Calculations on CoCa$_8$ [Fm$\bar{3}$m, #225] with r2SCAN yield a density of 1.823 g/cm³, a mean distance to the nearest neighbour of 2.979 Å, a lattice constant a of 11.14 Å and a mean distance from the Co site to its 6 nearest neighbours of 2.705 Å.

Calculations on AlGaSTeSe [P1, #1] with r2SCAN yield a calculated smallest direct gap of 2.353 eV.